DFT results

Q: What does r2SCAN+rVV10 give for rhombohedral ThMg₄As₄ [R-3m]?
A: The average volume per atom is 22.5 A^3/atom.

Q: What does HSE06 give for PdPtS2 [Pmmm] (temperature: 300)?
A: The lattice part of the thermal conductivity parallel to c at 300 K (Boltzmann transport theory, HSE06 hybrid DFT) is 51.65 W m-1 K-1.

Task: estimate the r2SCAN+rVV10 result for In5Bi3 [I4/mcm].
Answer: mass per unit volume 8.85 g/cc, energy above the lowest-energy combination of other phases 54 meV per atom, cohesive energy 2.58 eV per atom and N(E_F) 0.49 per eV per atom

Task: estimate the r²SCAN result for Sc4AlP5 [I4/m].
Answer: average volume per atom 18.4 A^3/atom